Compound; Space group; Theory; Remark; Result
VMoMnGe; F-43m; DFT (PBEsol); not the ground state; magnetic moment 0.17 μB/atom
CsK₂Au₃Sb₂; No. 166; PET-OMat-S (machine-learned potential); -; "elastic stiffness coefficient c44 10.94 GPa; ν (Hill average) 0.281; longitudinal sound velocity vl (polycrystalline) 1.957 km s⁻¹; transverse wave speed cT in a polycrystalline solid 1.081 km s⁻¹; elastic Debye temperature θD 110.7 K"